{"compound": "Ce5P4S", "space_group": "Immm", "method": "DFT-r2SCAN", "normalized first moment of the occupied S 3p projected density of states about E_F [eV]": -4.30}
{"compound": "LuOsH5", "space_group": "Cmcm", "method": "r2SCAN with spin–orbit coupling", "hole-band spin splitting [meV]": 0.00, "spin-splitting coefficient α_VB [eV Å]": 0.00, "conduction band spin-splitting energy [meV]": 0.00, "conduction-band spin-splitting coefficient α [eV Å]": 0.00}